[PBEsol] VTiGe4 (space group #12): Debye temperature ΘD from the average sound velocity = 476.6 K